First-principles data

We ran r2SCAN on RuMg2Sc3 (Cmmm) and found that its average atomic basin volume of scandium from Bader analysis is 14.2 Å3, its average atomic basin volume of magnesium from Bader analysis is 21.5 Å3 and its average atomic basin volume of ruthenium from Bader analysis is 39.5 Å3.